DFT results

PBEsol's harmonic phonons gives ThH2Br2 [P63mc] a fixed-lattice zero-point renormalisation (ZPR) of the band gap of -239 meV and a band gap renormalization at room temperature (fixed lattice) of -445 meV.